| formula | symmetry | method | result |
|---|---|---|---|
| Ag5Sn3 | Cmcm | DFT (r2SCAN) | reflectivity at 450 nm 72 %; reflectivity at 550 nm 74 %; reflectivity at 633 nm 73 %; reflectivity at 650 nm 74 % |
| triclinic C30H24Cl2N8O2 | P-1, No. 2 | hybrid DFT (HSE06) | computed E_gap 3.6 eV |